Crystal & Space group & Case & Theory & Remark & Result \\
\hline
AlGaBaSeS3 & Aem2 & - & GGA-PBEsol & - & calculated bandgap 2.29 eV \\
CuNi2Co & P4/mmm & - & GGA-PBEsol & - & lowest optical-branch frequency at the BZ center (negative for an imaginary mode) 152.6 cm-1 \\
Al3AuSc2 & R-3m & neutral Al on the Sc site, 24-atom supercell & BEEF-vdW & - & electronic DOS in a window of about ±0.4 eV centered on the Fermi energy 0.656 states/eV per atom \\
HfTaGe & P4/nmm & (100) surface, 9.5 Å film & rev-vdW-DF2 & - & electronic DOS in a window of about ±0.2 eV centered on the Fermi energy 0.806 states/eV per atom \\
AgCoY2 & P4/mmm & (110) slab, 7.1-Å-thick slab & r²SCAN & doubtful & electronic DOS in a window of about ±0.2 eV centered on the Fermi energy 0.801 states/eV per atom \\
Ir2Mg & P6_3/mmc & - & HISS & - & calculated bandgap 0.00 eV \\
Al5Cu2Co2Ir & C2/m & - & HSE & doubtful: it includes the strain energy of another functional's geometry & formation energy per atom -0.33 eV atom⁻¹ \\
Ru2NbTi & P4/mmm & Ta-on-Nb substitution, 1 in every 8 substituted & r²SCAN & doubtful: the cells may differ in a second way, such as a distortion that only some of them made, so their differences needn't come from the stated change & average distance from the dopant site to its 14 nearest neighbors 2.887 Å \\
CrW3B4 & P1 & Se-on-B substitution (site 4 of 4), 1 in every 16 substituted & HSEsol+SOC & - & electronic DOS in a window of about ±0.4 eV centered on the Fermi energy 0.329 states/eV per atom \\
Ti11Sb5 & C2 & Bi substituting for Sb (site 1 of 2), 1 in 10 & r²SCAN & - & electronic DOS in a window of about ±0.4 eV centered on the Fermi energy 0.937 states/eV per atom \\
CuNiCoAl & Pmmm & - & optB88-vdW & - & net magnetization 0.18 μ_B/atom \\
Ga3Co2RhZr3 & P-62m & (10-10) slab, 12.0-Å-thick slab & r²SCAN & - & γ_surf 2.24 J m-2 \\